Calculated properties

* Ag3BiTe3 (R-3, no. 148): DFT (r2SCAN) volume 28.7 Å³/atom
* AgHg2BSe4 (Pmn21, no. 31): r2SCANh volume 23.9 Å³/atom
* CdSiAsP (I212121, no. 24): r2SCAN+rVV10 volume 22.3 Å³/atom
* Sc2Bi (P4/nmm, no. 129): r2SCAN+rVV10 volume 24.3 Å³/atom
* BeAl2SiN4 (Pmn21, no. 31): DFT (r2SCAN) volume 9.4 Å³/atom
* K2Mg5In3 (I4/mmm, no. 139): DFT (r2SCAN) volume 29.0 Å³/atom
* In2SnO4 (Ama2, no. 40): DFT (r2SCAN) volume 18.5 Å³/atom
* CsIn3Pb (Cmcm, no. 63): r2SCAN+rVV10 volume 33.3 Å³/atom